r2SCAN meta-GGA predicts that SiC in No. 156 (remark: signs depend on the cell's orientation) has a piezoelectric strain coefficient (d15) of 0.1 pC/N, a piezoelectric strain coefficient (d22) of 0.1 pC/N, a piezoelectric strain coefficient (d31) of 0.0 pC/N and a piezoelectric strain coefficient (d33) of 0.1 pC/N.